DFT results

When a Cl atom (in Cl4Mo; bonded to Mo; one of 2 alike) of the adsorbed product of the step MoCl5 → MoCl4* + Cl* on bare α-Al2O3(0001) (coverage 0.73 per nm²) is calculated with PBEsol ΔSCF on r²SCAN+rVV10 geometries (remark: not checked against measurements; the product may have lower forms), the Cl 2p3/2 binding energy shift relative to Cl bonded to H in gas-phase HCl is -4.15 eV.